First-principles data

According to DFT-HSE06, AgAlGeS4 (I-4, no. 82) (uniaxial [001] strain of +2%) (remark: doubtful) has an electron effective mass m* of 0.80 m0.